Formula & Case & Theory & Remark & Contact hyperfine parameter for O-17 [MHz] & ¹⁷O HFC tensor principal value of least magnitude [MHz] & Principal ¹⁷O HFCC (middle in magnitude) [MHz] & Principal ¹⁷O hyperfine coupling constant of largest magnitude [MHz] \\
\hline
glassy InGaZnO4 & O atom (neighbours Ga at 1.84 Å (which has 3 O), In at 2.06 Å (5 O), In at 2.11 Å (6 O); 2.64 Å from the defect) at an O vacancy (charge +1; the missing O was bonded to 1 In, 2 Ga and 1 Zn; nearest metals Ga at 1.8 Å, Zn at 2.1 Å, In at 2.3 Å, Ga at 2.3 Å and Ga at 3.4 Å) & HSE06 on r²SCAN geometries & not checked against measurements; a learned potential made the glass; it may ionize in a larger cell; this form is never the stable one in HSE06 & -50.0 & -40.9 & -41.1 & -68.1 \\